Computed values

## transition state of the gas-phase oxidative addition TaHCp2 + H2O → TaH2Cp2(OH), singlet path
ωB97X-D3(BJ) results
O-H distance (breaking bond): 1.30 Å
O-H Mayer bond order (breaking bond): 0.28
Ta-O distance (forming bond): 2.26 Å
Ta-O Mayer bond order (forming bond): 0.62
Ta-H distance (forming bond): 1.81 Å
Ta-H Mayer bond order (forming bond): 0.56